First-principles data

[r2SCAN+rVV10] bare Si(100), with buckled dimers (p(2×2)), reaction InMe3 → InMe2* + Me* (dissociative adsorption), cell area 1.18 nm²: zero-point correction to the reaction energy (from the separated reactants to the product) = 0.08 eV